Calculated properties

Cu2CoSnS4 (I-42m) was studied in r2SCAN+D3 (remark: with PBEsol+U's ε∞), where its ω_max(Γ) with LO-TO splitting equals 354 1/cm.